formula  space group  case  functional  remark  result  lab value
Hg2BeTe3  #36  -  DFT-PBEsol  -  polycrystalline transverse sound velocity 1.635 km/s; θ_D^el 176.4 K  -
LaY5Sb6  C2/m  (010) surface, 6.5 Å film  DFT-HSE06  doubtful: it includes the strain energy of another functional's geometry  γ_surf 1.22 J/m²  -
Pt2Mo  #71  (100) surface, 6.9 Å thick film  DFT-PBEsol  -  work function Φ 4.96 eV  -
Al3Ga3P4As2  #156  neutral arsenic-on-aluminum antisite (site 1 of 3), 48-atom supercell, elemental reference states  MACE-MPA-0 (machine-learned potential)  -  ΔE_f 1.97 eV  -
YSc4Ir5  P4/mmm  neutral Sc vacancy (14-fold site), 40-atom cell  DFT-HSE06  -  calculated E_LUMO − E_HOMO 0.000 eV  -
Al3Mn  #136  (100) surface, 6.2 Å thick film  DFT-PBEsol  -  γ_surf 1.87 J/m²  -
AgAuSr  #62  -  DFT-PBEsol  -  incompressibility 61 GPa  -
AlCr4CuSe8  #216  -  DFT-PBEsol  -  maximum local spin moment 2.925 μB  -
CsBC2F8  #11  oxygen substituting for fluorine (site 2 of 5), 1 of 16 replaced  DFT-r2SCAN  -  total spin moment m_s of the cell 1 μB; maximum local spin moment 0.319 μB  -
Zn4PdY  #216  hafnium substituting for yttrium, 1 of 4 replaced  OFR2  doubtful: the cells may differ in a second way, such as a distortion that only some of them made, so their differences needn't come from the stated change  density of states N(E) averaged over approximately E_F ± 0.4 eV 0.556 states/eV per atom  -
Sn3Pd2  #194  (0001) surface, 6.5 Å thick film  DFT-PBEsol  doubtful  work function Φ 3.91 eV  -
Tl3AsSe3 (thallium arsenic selenide)  #160  neutral selenium self-interstitial, 28-atom simulation cell  DFT-r2SCAN  -  maximum displacement of a host atom from its unrelaxed position 0.945 Å  -
AgF2 (silver(II) fluoride)  #140  -  DFT-r2SCAN  -  a-axis lattice constant 5.534 Å; lattice constant c 10.83 Å; ρ_calc 5.843 g/cm^3; mean nearest-neighbour (NN) spacing 2.048 Å; closest atom–atom distance 1.972 Å  AgF2 (orthorhombic, Pbca): density = 5.942 g/cm³
ordered Zr0.75Ti0.25Se2  #166  vanadium substituting for zirconium, 1 of 6 replaced  rVV10  -  ΔE_sub 2.43 eV  -
PdSe  R3m  neutral Se vacancy, 30-atom cell  DFT-r2SCAN  -  average outward displacement of the defect's nearest neighbors -0.034 Å; maximum displacement of a host atom from its unrelaxed position 0.185 Å  -
YLaPS  #160  tellurium substituting for sulfur, 1 of 7 replaced  MS-PBEl  -  density of states N(E) averaged over approximately E_F ± 0.4 eV 0.351 states/eV per atom  -
Cu2BeBr4  #121  (100) surface, 8.4 Å thick film  SCAN+rVV10  doubtful: it includes the strain energy of another functional's geometry  γ_surf 0.23 J/m²  -
NaO (sodium peroxide)  #194  sulfur substituting for oxygen, 1 of 16 replaced  SevenNet-l3i5 (machine-learned potential)  -  ΔE_sub 0.48 eV  -
ScInCrWO8  P3m1  -  SevenNet-l3i5 (machine-learned potential)  -  ω_max(Γ) of the simulation cell 971.6 cm^-1  -
SrMg2Sn4  P-1  Ge substituting for Sn (site 4 of 4), 1 in 16  DFT-r2SCAN  -  ΔE_sub 0.09 eV  -
SnCsSb  #186  (11-20) surface, 9.0 Å thick film  DFT-HSE06  -  mean nearest-neighbour (NN) spacing 3.165 Å; geometric slab thickness excluding atomic radii 8.260 Å; closest atom–atom distance 2.736 Å  -
Au2CeGe2  #69  -  DFT-PBEsol  -  a-axis lattice constant 6.174 Å; b lattice parameter 6.177 Å; lattice constant c 10.45 Å; ρ_calc 11.32 g/cm^3; mean nearest-neighbour (NN) spacing 2.669 Å; avg. distance from Ce to its 16 NNs 3.360 Å  -
Mn2AuC  R-3m  (11-20) surface, 8.6 Å film  DFT-PBEsol  -  density of states N(E) averaged over approximately E_F ± 0.2 eV 0.628 states/eV per atom; spin polarisation near the Fermi level -26.29 %; maximum local spin moment 2.607 μB  -
ordered Sr0.75Ca0.25O3  #5  -  DFT-PBEsol  -  mean atomic volume 13.6 Å^3/atom  -